Computed values

Ca2Ir2Al3 (space group C2/m), neutral Ca vacancy, 28-atom supercell, elemental reference states | HSE06 hybrid DFT (remark: doubtful: it includes the strain energy of another functional's geometry) | formation energy: 2.9 eV
Ru3CoNi2Al6 (space group Amm2), neutral Ru vacancy (next to 8 Al, 1 Ni and 5 Ru), 24-atom cell, from the pure elements | MS0 (remark: doubtful: it includes the strain energy of another functional's geometry) | formation energy: 1.8 eV
Ta2NbSb (space group P42/mmc), neutral Sb vacancy, 32-atom supercell, elemental reference states | DFT (PBEsol) | formation energy: 5.3 eV
In2Al2NAs3 (space group Amm2), neutral As-on-N antisite, 32-atom supercell, elemental reference states | r²SCAN+SOC (remark: doubtful: it includes the strain energy of another functional's geometry) | formation energy: -0.9 eV
Sn4PtS10 (space group P-3m1), neutral Sn vacancy (site 2 of 2), 45-atom supercell, elemental reference states | HSE06+D3(BJ) (remark: doubtful: it includes the strain energy of another functional's geometry) | formation energy: 3.6 eV
Ti3AgS6 (space group P-31c), neutral interstitial Ti, 40-atom supercell, elemental reference states | BEEF-vdW (remark: doubtful: it includes the strain energy of another functional's geometry) | formation energy: -1.1 eV
MgCd3Hg3Te7 (space group Cm), neutral Te-on-Hg antisite (site 3 of 3), 42-atom cell, from the pure elements | MACE-MPA-0 (machine-learned potential) | formation energy: 1.2 eV
Fe6Pt5Ni (space group Immm), neutral Fe vacancy (next to 4 Fe, 2 Ni and 6 Pt), 36-atom supercell, elemental reference states | r2SCAN meta-GGA (remark: doubtful: it includes the strain energy of another functional's geometry) | formation energy: 1.6 eV
Mg2ZrPt3 (space group P-3m1), neutral Zr-on-Pt antisite (next to 4 Mg and 4 Zr), 36-atom supercell, elemental reference states | PET-OMAD-S (machine-learned potential) | formation energy: 2.4 eV
ordered Hf0.5Zr0.25Ti0.25Se2 (space group P1), neutral Se vacancy (site 8 of 8), 24-atom supercell, elemental reference states | r²SCAN+D3(BJ) | formation energy: 3.8 eV
CaPtPdAl2 (space group P4/nmm), neutral Al vacancy (5-fold site), 30-atom supercell, elemental reference states | HSE06 hybrid DFT (remark: doubtful: it includes the strain energy of another functional's geometry) | formation energy: 1.8 eV
Ti2RuRh (space group Fm-3m), neutral Ru vacancy, 32-atom supercell, elemental reference states | DFT (PBEsol) | formation energy: 1.9 eV
MgNiO3 (space group R-3), neutral Mg-on-Ni antisite, 40-atom supercell, elemental reference states | DFT-LDA (remark: doubtful: it includes the strain energy of another functional's geometry) | formation energy: -0.9 eV
In7P2Sb5 (space group Cm), neutral In vacancy (site 7 of 7), 42-atom cell, from the pure elements | WC (remark: doubtful: it includes the strain energy of another functional's geometry) | formation energy: 2.4 eV
Ba2RuAlO6 (space group R-3m), neutral Ru-on-Al antisite (site 1 of 2), 40-atom supercell, elemental reference states | MACE-MPA-0 (machine-learned potential) (remark: not the ground state) | formation energy: 4.8 eV
Pb2AsI (space group R3m), neutral I vacancy, 28-atom supercell, elemental reference states | r2SCAN meta-GGA | formation energy: 2.3 eV
ScHfN2 (space group R-3m), neutral Hf vacancy, 28-atom supercell, elemental reference states | r²SCAN+rVV10 (remark: doubtful: it includes the strain energy of another functional's geometry) | formation energy: 3.5 eV
La8AsP3Te4 (space group R-3m), neutral As-on-Te antisite (site 2 of 2), 32-atom supercell, elemental reference states | r2SCAN meta-GGA | formation energy: 0.4 eV
ScRhCuSi2 (space group I-4m2), neutral Si-on-Cu antisite, 25-atom supercell, elemental reference states | r2SCAN meta-GGA | formation energy: 0.3 eV
Pd12Ag3Cu (space group P4/mmm), neutral Ag-on-Pd antisite (site 5 of 5), 32-atom supercell, elemental reference states | r²SCAN+SOC (remark: doubtful: it includes the strain energy of another functional's geometry) | formation energy: -0.1 eV
Li2MnZrSe4 (space group P2/m), neutral Mn vacancy, 32-atom supercell, elemental reference states | HSE06 hybrid DFT (remark: not the ground state; doubtful: it includes the strain energy of another functional's geometry) | formation energy: 3.4 eV
Sc2Ru3Co (space group R-3m), neutral Co vacancy, 24-atom supercell, elemental reference states | MACE-MPA-0 (machine-learned potential) | formation energy: 1.6 eV
ordered In0.75Ga0.25Se0.75S0.25, neutral Se vacancy (site 3 of 3) in a sheet, 32-atom supercell, elemental reference states | r2SCAN meta-GGA | formation energy: 2.1 eV
Sr4AuN2I (space group R-3m), neutral Sr vacancy (site 2 of 2), 32-atom supercell, elemental reference states | BEEF-vdW (remark: doubtful: it includes the strain energy of another functional's geometry) | formation energy: 3.9 eV
Sc5PdGa4 (space group P4/mmm), neutral Sc-on-Pd antisite, 40-atom supercell, elemental reference states | SOGGA (remark: doubtful: it includes the strain energy of another functional's geometry) | formation energy: 2.3 eV
Li3H3N2 (space group Pm), neutral H vacancy (site 1 of 2), 32-atom supercell, elemental reference states | DFT-LDA (remark: doubtful: it includes the strain energy of another functional's geometry) | formation energy: 2.7 eV
Pt2NiCu9 (space group Cmmm), neutral Ni-on-Cu antisite (site 2 of 4), 24-atom supercell, elemental reference states | DFT (PBEsol) | formation energy: 0.3 eV
InGa5P2As4 (space group Cm), neutral As vacancy (site 4 of 4), 36-atom supercell, elemental reference states | r2SCAN meta-GGA (remark: doubtful) | formation energy: 3.6 eV
SnGeSe4 (space group Pc), neutral Ge interstitial, 36-atom cell, from the pure elements | r²SCAN+D3(BJ) (remark: doubtful: it includes the strain energy of another functional's geometry) | formation energy: 1.2 eV
Mg3RhPd2Ga3 (space group P-62m), neutral Rh-on-Mg antisite, 27-atom supercell, elemental reference states | DFT (PBEsol) | formation energy: 0.4 eV
Ba9SrCa2 (space group P4/mmm), neutral Sr-on-Ba antisite (site 2 of 4), 24-atom cell, from the pure elements | WC (remark: doubtful: it includes the strain energy of another functional's geometry) | formation energy: 0.1 eV
Hf3C2Sb (space group P63/mmc), neutral interstitial C, 36-atom supercell, elemental reference states | optB88-vdW (remark: doubtful: it includes the strain energy of another functional's geometry) | formation energy: 2.3 eV